Within r²SCAN+rVV10, Rb2PtSe2 (space group Immm) is found to have a mean on site force constant (Rb) of 34 N/m, a mean on site force constant (Pt) of 195 N/m and a mean on site force constant (Se) of 122 N/m. Within r²SCAN+U, F6NiTi (space group #148) is found to have a mean on site force constant (Ni) of 225 N/m, a mean on site force constant (Ti) of 492 N/m and a mean on site force constant (F) of 141 N/m. CaCu5-type Ni5Y was studied in DFT-r2SCAN, where its mean on site force constant (Y) equals 108 N/m and its mean on site force constant (Ni) equals 150 N/m. Within r²SCAN+rVV10, AuCaLaTe3 (space group #63) is found to have a mean on site force constant (Ca) of 39 N/m, a mean on site force constant (La) of 97 N/m, a mean on site force constant (Au) of 47 N/m and a mean on site force constant (Te) of 81 N/m. Within r²SCAN+U, HfTaVO6 (space group P42nm) is found to have a mean on site force constant (Hf) of 333 N/m, a mean on site force constant (Ta) of 429 N/m, a mean on site force constant (V) of 281 N/m and a mean on site force constant (O) of 216 N/m. Ruddlesden–Popper BaIn2La2O7 was studied in DFT-r2SCAN, where its mean on site force constant (Ba) equals 84 N/m, its mean on site force constant (La) equals 184 N/m, its mean on site force constant (In) equals 292 N/m and its mean on site force constant (O) equals 137 N/m. BaCo4O12Sb2 (space group #87) was studied in r²SCAN+U, where its mean on site force constant (Ba) equals 73 N/m, its mean on site force constant (Co) equals 497 N/m, its mean on site force constant (Sb) equals 580 N/m and its mean on site force constant (O) equals 275 N/m. Within DFT-r2SCAN, BaBi2Nb2O9 (space group Cmc21) is found to have a mean on site force constant (Ba) of 146 N/m, a mean on site force constant (Bi) of 197 N/m, a mean on site force constant (Nb) of 476 N/m and a mean on site force constant (O) of 181 N/m. FeGaIrO6 (space group #163) was studied in r²SCAN+U, where its mean on site force constant (Fe) equals 148 N/m, its mean on site force constant (Ga) equals 253 N/m, its mean on site force constant (Ir) equals 744 N/m and its mean on site force constant (O) equals 227 N/m. Within r²SCAN+rVV10, Ag2SiTe3 (space group #9) is found to have a mean on site force constant (Ag) of 53 N/m, a mean on site force constant (Si) of 165 N/m and a mean on site force constant (Te) of 117 N/m. Within DFT-r2SCAN, delafossite copper indium oxide (space group #166) is found to have a mean on site force constant (Cu) of 174 N/m, a mean on site force constant (In) of 262 N/m and a mean on site force constant (O) of 215 N/m. Within DFT-r2SCAN, orthorhombic aluminum magnesium boride is found to have a mean on site force constant (Mg) of 54 N/m, a mean on site force constant (Al) of 212 N/m and a mean on site force constant (B) of 322 N/m. Within r²SCAN+U, MgO8P2SrV (space group #2) is found to have a mean on site force constant (Sr) of 101 N/m, a mean on site force constant (Mg) of 161 N/m, a mean on site force constant (V) of 253 N/m, a mean on site force constant (P) of 1010 N/m and a mean on site force constant (O) of 338 N/m. MoNiP2 (space group #194) was studied in DFT-r2SCAN, where its mean on site force constant (Mo) equals 297 N/m, its mean on site force constant (Ni) equals 143 N/m and its mean on site force constant (P) equals 214 N/m. Within DFT-r2SCAN, BeCN2 (space group #122) is found to have a mean on site force constant (Be) of 195 N/m, a mean on site force constant (C) of 950 N/m and a mean on site force constant (N) of 581 N/m. Ag2BaF2S2Sr (space group #99) was studied in DFT-r2SCAN, where its mean on site force constant (Ag) equals 40 N/m, its mean on site force constant (Ba) equals 103 N/m, its mean on site force constant (Sr) equals 90 N/m, its mean on site force constant (S) equals 74 N/m and its mean on site force constant (F) equals 70 N/m. BH6Li2N (space group #148) was studied in DFT-r2SCAN, where its mean on site force constant (Li) equals 56 N/m, its mean on site force constant (B) equals 513 N/m, its mean on site force constant (N) equals 537 N/m and its mean on site force constant (H) equals 180 N/m. AlCrO8Pt2 (space group #71) was studied in DFT-r2SCAN, where its mean on site force constant (Pt) equals 767 N/m, its mean on site force constant (Al) equals 239 N/m, its mean on site force constant (Cr) equals 341 N/m and its mean on site force constant (O) equals 280 N/m. Ag2CuS4Sb (space group #121) was studied in DFT-r2SCAN, where its mean on site force constant (Ag) equals 46 N/m, its mean on site force constant (Cu) equals 59 N/m, its mean on site force constant (Sb) equals 222 N/m and its mean on site force constant (S) equals 115 N/m. Within r²SCAN+rVV10, Bi8Se7 (space group #164) is found to have a mean on site force constant (Bi) of 84 N/m and a mean on site force constant (Se) of 66 N/m. Within DFT-r2SCAN, Ti5Al2C3 (space group R-3m) is found to have a mean on site force constant (Ti) of 269 N/m, a mean on site force constant (Al) of 86 N/m and a mean on site force constant (C) of 268 N/m. Li3O4U (space group #139) was studied in r²SCAN+U, where its mean on site force constant (Li) equals 46 N/m, its mean on site force constant (U) equals 545 N/m and its mean on site force constant (O) equals 151 N/m. Within DFT-r2SCAN, Ta2S (space group Pbcm) is found to have a mean on site force constant (Ta) of 237 N/m and a mean on site force constant (S) of 185 N/m. AlSiTe3 (space group #162) was studied in r²SCAN+rVV10, where its mean on site force constant (Al) equals 79 N/m, its mean on site force constant (Si) equals 217 N/m and its mean on site force constant (Te) equals 106 N/m. AgVO3 (space group R-3) was studied in DFT-r2SCAN, where its mean on site force constant (Ag) equals 65 N/m, its mean on site force constant (V) equals 482 N/m and its mean on site force constant (O) equals 211 N/m. Within r²SCAN+rVV10, lithium hydrogen sulfate (space group #14) is found to have a mean on site force constant (Li) of 71 N/m, a mean on site force constant (H) of 212 N/m, a mean on site force constant (S) of 1304 N/m and a mean on site force constant (O) of 418 N/m. SrMnF5 (space group C2/c) was studied in r²SCAN+U, where its mean on site force constant (Sr) equals 129 N/m, its mean on site force constant (Mn) equals 419 N/m and its mean on site force constant (F) equals 111 N/m. Within DFT-r2SCAN, BLa3N2O3 (space group #62) is found to have a mean on site force constant (La) of 191 N/m, a mean on site force constant (B) of 493 N/m, a mean on site force constant (O) of 152 N/m and a mean on site force constant (N) of 259 N/m. Within DFT-r2SCAN, Sr2TaN3 (space group C2/c) is found to have a mean on site force constant (Sr) of 100 N/m, a mean on site force constant (Ta) of 665 N/m and a mean on site force constant (N) of 219 N/m. Within DFT-r2SCAN, Mg6CdZnO8 (space group P4/mmm) is found to have a mean on site force constant (Mg) of 152 N/m, a mean on site force constant (Cd) of 271 N/m, a mean on site force constant (Zn) of 169 N/m and a mean on site force constant (O) of 172 N/m. Within r²SCAN+U, MnO6Sn2 (space group #136) is found to have a mean on site force constant (Mn) of 423 N/m, a mean on site force constant (Sn) of 417 N/m and a mean on site force constant (O) of 243 N/m. Within DFT-r2SCAN, Bi2F2O9Rb2Se3 (space group #8) is found to have a mean on site force constant (Rb) of 46 N/m, a mean on site force constant (Bi) of 172 N/m, a mean on site force constant (Se) of 542 N/m, a mean on site force constant (O) of 200 N/m and a mean on site force constant (F) of 74 N/m.